DFT results

compound & case & functional & mean count of donated hydrogen bonds to outer-sphere water & average number of hydrogen bonds accepted from outer-sphere water molecules \\
\hline
C$_4$H$_8$NO$_4$⁺(aq) & singlet, protonated at amine N and carboxyl O ×2; ligand, in any protonation state: L-aspartate & B3LYP-D4/C-PCM with 12 explicit outer waters & 4.3 & 2.7 \\
aqueous C6H5O7³⁻ & singlet, protonated at alcohol O; ligand, in any protonation state: citrate & B3LYP-D4/C-PCM with 12 explicit outer waters & 0.0 & 11.3 \\